Computed values

rev-vdW-DF2//r2SCAN+rVV10 predicts that the etch step (*O)2Si(OH)2 + HCOOH(g) → (*O)Si(OCHO)(OH)2 + *OH (HCOOH breaking the Si-O back bond; once the site has reacted with 1 H2O) on OH-terminated amorphous SiO₂ (4.1 OH nm⁻²) (reaction site: Si, initial bonds to O: 1.61, 1.63, 1.63 and 1.63 Å, bond broken: 1.63 Å, cell area: 1.45 nm²) (remark: not checked against measurements; one patch of a glass that a learned potential made; one site of one small amorphous model; the surface is metastable, as it has a lower form) has an adsorption energy E_ads before reaction (negative = exothermic) of -0.81 eV, a product energy relative to the separated reactants of 0.02 eV and an energy of reaction from isolated reactants to product at the most favorable site sampled of -0.20 eV.
HSE06-D3(BJ)//r2SCAN+rVV10 predicts that the etch step NF3(g) → F (on 1 Si) + NF2 (on 1 Si) (NF3 breaking its N-F bond) on bare Si(100) slab with p(2×2) buckled dimer rows (surface area of 1.18 nm² per cell) (remark: not checked against measurements) has an E_ads before reaction (negative = bound) of -0.19 eV and a reaction energy relative to the separated reactants of -4.54 eV.